DFT results

| Crystal | Case | Theory | Remark | Number of free electrons per dopant atom |
|---|---|---|---|---|
| InP (F-43m) with Se on 3.12% of the P sites (6.1×10²⁰ cm⁻³) | periodic array of neutral dopants, at the undoped r2SCAN+rVV10 lattice, no spin-orbit coupling | TASK on r2SCAN geometries | not checked against measurements | 1 |
| P63mc ZnO containing 2.6×10²¹ cm⁻³ of Al_Zn substitutional defects (6.25% of Zn sites) | periodically repeated neutral dopants, lattice constants fixed at the undoped r2SCAN values, no SOC | TASK on r2SCAN geometries | not checked against measurements | 1 |
| hexagonal ZnO (P63mc) in which Ti substitutes for 2.08% of the Zn (dopant concentration 8.8×10²⁰ cm⁻³) | periodically repeated neutral dopants, lattice constants fixed at the undoped r2SCAN values, no SOC | TASK on r2SCAN geometries | not checked against measurements | 2 |
| Zr-doped InGaZnO4 (R3m, 25% of Ga sites substituted, 3.1×10²¹ cm⁻³) | non-SOC calculation, crystal with distinct Ga and Zn layers, ordered array of charge-neutral dopants, undoped lattice constants from r2SCAN | LAK on r2SCAN geometries | not checked against measurements | 1 |
| P63mc ZnO containing 2.6×10²¹ cm⁻³ of In_Zn substitutional defects (6.25% of Zn sites) | periodically repeated neutral dopants, lattice constants fixed at the undoped r2SCAN values, no SOC | TASK on r2SCAN geometries | not checked against measurements | 1 |
| Sb-doped SnO2 (P42/mnm, 4.17% of Sn sites substituted, 1.1×10²¹ cm⁻³) | periodically repeated neutral dopants, lattice constants fixed at the undoped r2SCAN values, no SOC | TASK on r2SCAN geometries | not checked against measurements | 1 |
| crystalline Si3Ge (P-4m2) with 7.5×10²⁰ cm⁻³ of Sb impurities at 2.08% Si-site occupancy | ordered alloy, periodic array of neutral dopants, site beside 2 Si and 2 Ge, at the undoped r2SCAN lattice, site symmetry mm2, no spin-orbit coupling | HSE06 on r2SCAN geometries | not checked against measurements; another form is close in energy, and other methods may prefer it | 1 |
| chlorine-doped β-Ga2O3 (C2/m) at a doping level of 9.5×10²⁰ cm⁻³ (1.67% of the oxygen sites) | periodic array of neutral dopants, site beside 3 Ga (1 of them tetrahedral), at the undoped r2SCAN lattice, no spin-orbit coupling | r2SCAN | not checked against measurements | 1 |
| InGaZnO4:Sn (R3m) at a doping concentration of 7.7×10²⁰ cm⁻³ (6.25% of In replaced) | non-SOC calculation, crystal with distinct Ga and Zn layers, ordered array of charge-neutral dopants, undoped lattice constants from r2SCAN | TASK on r2SCAN geometries | not checked against measurements | 1 |
| hexagonal ZnO (P63mc) in which Zr substitutes for 2.08% of the Zn (dopant concentration 8.8×10²⁰ cm⁻³) | periodically repeated neutral dopants, lattice constants fixed at the undoped r2SCAN values, no SOC | LAK on r2SCAN geometries | not checked against measurements | 2 |
| Si3Ge in the P-4m2 structure with phosphorus substituting for 4.17% of the silicon (1.5×10²¹ dopant atoms per cm³) | ordered alloy, periodic array of neutral dopants, site beside 4 Si, at the undoped r2SCAN lattice, site symmetry -42m, no spin-orbit coupling | HSE06 on r2SCAN geometries | not checked against measurements; another form is close in energy, and other methods may prefer it | 1 |
| Sb-doped Ge (Fd-3m, 6.8×10²⁰ cm⁻³, 1.56 at.% substitutional Sb) | periodically repeated neutral dopants, lattice constants fixed at the undoped r2SCAN values, no SOC, L-point conduction band edge | TASK on r2SCAN geometries | not checked against measurements | 1 |
| P63mc ZnO containing 2.6×10²¹ cm⁻³ of La_Zn substitutional defects (6.25% of Zn sites) | periodically repeated neutral dopants, lattice constants fixed at the undoped r2SCAN values, no SOC | LAK on r2SCAN geometries | not checked against measurements | 1 |
| hexagonal ZnO (P63mc) in which Sb substitutes for 2.08% of the Zn (dopant concentration 8.8×10²⁰ cm⁻³) | periodically repeated neutral impurity with 3m point symmetry, at the pure host's r2SCAN lattice constants, SOC not included | HSE06 on r2SCAN geometries | not checked against measurements; another form is close in energy, and other methods may prefer it; one dopant per cell can't show mixed charge states | 1 |
| Zr-doped InGaZnO4 (R3m, 11.1% of Zn sites substituted, 1.4×10²¹ cm⁻³) | non-SOC calculation, crystal with distinct Ga and Zn layers, ordered array of charge-neutral dopants, undoped lattice constants from r2SCAN | r2SCAN | not checked against measurements | 2 |
| Zr-doped β-Ga2O3 (C2/m, 8.33% of Ga sites substituted, 3.2×10²¹ cm⁻³) | neutral dopant in a periodic supercell, site coordinated by 6 O, undoped r2SCAN lattice parameters, without SOC | LAK on r2SCAN geometries | not checked against measurements; one dopant per cell can't show mixed charge states | 1 |